DFT results

Compound	Symmetry	Case	observed	Functional	Computed energy gap [eV]
CaLi2OSe	P4/mmm	-	-	HSE12s	3.79
CaMg2Ga2N4	Cm	-	-	evGW@r²SCAN	3.24
BiCsF6Zn	P312	-1% isotropic strain within the (10-10) plane	-	GW (G₀W₀@HSE06)	7.85
Ca2LaAl9	R-3m	-	-	HSE12+SOC	0.00
Sb3Ti2Zn	P-4m2	-	-	LAK	0.00
Al3As2Sb	I-4m2	pressure: 6 GPa	-	HSE06	1.65
GeO5Sr3	P-43m	in the Ba3GeO5 lattice	-	HSE12	3.92
tungstia	Pm-3m	ε_biax = +3.6% in the (111) plane, all other strains zero	unstrained WO3 (phase not stated): band gap = 2.8 eV (orthorhombic)	DD-PBE0	1.31
ordered Hf0.5Ti1.5TaN3	P-6m2	-	-	HISS	0.00
Al4Cu3Ru	P4/mmm	-	-	vdW-DF-cx	0.00
MoN2Zn	P6_3/mmc	+1.5% isotropic strain within the (10-10) plane	-	HSE12s	0.78
Ir7Ti	Fm-3m	-2% isotropic strain within the (001) plane	-	HSE06	0.00